Calculated properties

At the hybrid DFT (HSE06) level, a (100)-oriented tetragonal Ta2NbMo5 surface [I4/mmm, no. 139] (11.2 Å film) shows a work function of 4.59 eV. According to hybrid DFT (HSE06), a (110)-oriented film of BaCa2Mg (about 12 Å thick (on the ordered crystal's own axes), with La for the outermost Ca) has a work function of 2.73 eV. At the DFT-PBEsol level, a (100)-oriented tetragonal BaPt2Zn2 surface [I4/mmm, no. 139] (10.8 Å film) shows a work function of 3.50 eV. At the SOGGA level, a neutral vacant Sn site (Va_Sn) (site 2 of 2) in a sheet of HfNbSn2S8 (36-atom cell) (remark: doubtful) shows a work function of 6.23 eV. According to TASK, a (100)-oriented tetragonal LaScP surface [I4/mmm, no. 139] (8.3 Å film) has a work function of 2.56 eV. At the hybrid DFT (HSE06) level, a (100)-oriented tetragonal MoRh4Pt4 surface [I4/mmm, no. 139] (12.2 Å film) shows a work function of 5.06 eV. At the DFT (r2SCAN) level, the (100) surface of Mn2Pt5Zn [Pbam] (13.6 Å film) shows a work function of 4.55 eV. According to DFT-PBEsol, a (110)-oriented tetragonal Ta8Ni surface [I4/mmm, no. 139] (13.5 Å film) has a work function of 4.92 eV.